Within TASK, a near-interface oxygen interstitial in SiO2/4H-SiC(1-100) (0.0 Å deep in the 4H-SiC at interface 2, +1 charge state bonded to 1 C + 1 Si, -2 charge state bonded to 2 Si) (remark: one site in one model; a metastable level in HSE06; its rebonding leaves an atom further out short of a bond; its depth differs with its charge; the same calculation in HSE06 missed its lab check) is found to have a transition level above valence band of 4H-SiC (0/-1) of 1.63 eV.